SOGGA11-X predicts that Al2AsSb [I-42d] has a computed widest gap near the Fermi level of 3.526 eV, a computed gap between filled and empty levels of 3.526 eV, a shear modulus (Hill average) of 40.61 GPa, a Young's modulus (Hill average) of 101.3 GPa, an elastic constant C11 of 104.4 GPa and an elastic constant C12 of 48.46 GPa.

HISS gives HfZrS2Se2 [P3m1] a computed widest gap near the Fermi level of 1.663 eV and a computed gap between filled and empty levels of 1.663 eV.

DFT (r2SCAN) gives the neutral V_U defect in Ba2UNiO6 [Fm-3m] (40-atom cell) a computed widest gap near the Fermi level of 0.690 eV and a computed gap between filled and empty levels of 0.000 eV.

hybrid DFT (HSE06) predicts that GaAl2PSb2 [P1] has a computed widest gap near the Fermi level of 0.866 eV and a computed gap between filled and empty levels of 0.866 eV.